crystal & symmetry & system & method & remark & formation enthalpy [eV] \\
\hline
MoCoPt14 & P4/mmm & neutral point defect V_Pt (site 5 of 5), vs. pure elements, 32 atoms/cell & optPBE-vdW & doubtful: it includes the strain energy of another functional's geometry & 0.83 \\
Ba9In4 & P-1 & neutral point defect V_In, indium-rich, 26 atoms/cell & r2SCAN+SOC & doubtful: it includes the strain energy of another functional's geometry & 1.40 \\
Ca3La5Se8 & R-3m & neutral point defect V_Ca, vs. pure elements, 32 atoms/cell & r²SCAN & - & 1.85 \\
Mg7YZn5 & Cm & neutral point defect V_Zn (12-fold site), vs. pure elements, 26 atoms/cell & AM05 & doubtful: it includes the strain energy of another functional's geometry & 1.37 \\
ScSeCl & - & neutral point defect V_Se in a sheet, vs. pure elements, 36 atoms/cell & r²SCAN & - & 4.22 \\
PbZnS2 & P3m1 & neutral point defect V_Pb (4-fold site), vs. pure elements, 32 atoms/cell & PET-OMat-S+D3(BJ) (machine-learned potential) & - & 2.16 \\
TeAs2 & P-3m1 & neutral point defect V_As (site 1 of 3), tellurium-rich, 63 atoms/cell & rev-vdW-DF2 & doubtful: it includes the strain energy of another functional's geometry & 1.76 \\
TaVPt14 & P4/mmm & neutral point defect Vac_Pt (site 2 of 5), vs. pure elements, 32 atoms/cell & r2SCAN+D3(BJ) & doubtful: it includes the strain energy of another functional's geometry & 0.97 \\
Ga3Al2P2Sb3 & R3m & neutral point defect Sb_Ga (next to 1 P and 3 Sb), vs. pure elements, 30 atoms/cell & LDA & doubtful: it includes the strain energy of another functional's geometry & 1.94 \\
IrPdZnSn & I-4m2 & neutral point defect V_Ir, vs. pure elements, 32 atoms/cell & r2SCAN+D3(BJ) & - & 0.92 \\
RbAuS2O8 & P-1 & neutral point defect Cu_i, vs. pure elements, 36 atoms/cell & HSE06 & - & -0.11 \\
CdSnBi2 & I-42d & neutral Sn-on-Cd antisite, 32-atom cell, from the pure elements & GGA-PBEsol & doubtful & 0.27 \\
GeSi3C3Sn & Pm & neutral Ge vacancy, 32-atom cell, from the pure elements & r²SCAN & - & 1.37 \\
Ti4MoC4N & R-3m & neutral Ti-on-Mo antisite, 40-atom cell, from the pure elements & r²SCAN & - & -2.22 \\
TaW4 & I4/m & neutral point defect V_Ta, tantalum-rich, 25 atoms/cell & r2SCAN+SOC & doubtful: it includes the strain energy of another functional's geometry & 4.92 \\
Sc6Ag5Cu & Immm & neutral Ag vacancy (next to 6 Ag and 8 Sc), 24-atom cell, from the pure elements & GAM & doubtful: it includes the strain energy of another functional's geometry & 1.61 \\
CaZnGe & P63/mmc & neutral point defect V_Ge, vs. pure elements, 24 atoms/cell & LDA & doubtful: it includes the strain energy of another functional's geometry & 2.94 \\
Mo4S5SeTe2 & Pm & neutral point defect V_S (site 3 of 5), vs. pure elements, 24 atoms/cell & r2SCAN+D3(BJ) & - & 3.76 \\
BaGa2Si2 & Cmcm & neutral point defect O_i, vs. pure elements, 30 atoms/cell & GGA-PBEsol & - & -3.39 \\
TaFe & Pm-3m & neutral point defect Fe_Ta, tantalum-rich, 32 atoms/cell & r²SCAN & - & 0.50 \\
AgCu6In & P-6m2 & neutral point defect C_i, vs. pure elements, 24 atoms/cell & SevenNet-l3i5 (machine-learned potential) & - & 3.21 \\
WMo3S2Te6 & Pm & neutral Mo vacancy (site 1 of 3), 24-atom cell, from the pure elements & r2SCAN+D3(BJ) & - & 2.41 \\
KInTe2 & I4/mcm & neutral K vacancy, 32-atom cell, from the pure elements & HSE06 & doubtful: it includes the strain energy of another functional's geometry & 3.05 \\
BaRhIrSn2 & P4/nmm & neutral point defect Ir_Rh, vs. pure elements, 30 atoms/cell & rVV10 & doubtful: it includes the strain energy of another functional's geometry & 0.39 \\